DFT results

| Crystal | Space group | Functional | Result | observed |
|---|---|---|---|---|
| ZnCoSnO4 | Imma, orthorhombic | r²SCAN+U | m_e* 0.28 m0 | - |
| BaIrO3 | Cmcm | hybrid DFT (HSE06) | calculated min. direct gap 0.80 eV | BaIrO3 (9R, C2/m): optical gap = 0.15 eV (single crystal, approximate, gap opening below the 180 K magnetic transition) |